DFT results

We ran PBE0@PBE on the (10-10) surface of CsCdBr3 (P63/mmc) (19.8 Å film) and found that its electron affinity χ is 2.09 eV.